Calculated properties

DD-PBE0 on HSE06 geometries gives substitutional Pb on the Mg site (Pb_Mg) in MgO in Fm-3m (charge +1, spin 1/2, about Oh symmetry, nucleus: Mg with 6 O at 2.06 to 2.16 Å, 3.06 Å from the atom with the most spin, mean of 12 alike) a CQ(²⁵Mg) of 2.38 MHz and a Voronoi atomic spin population ρ of -0.002 electrons.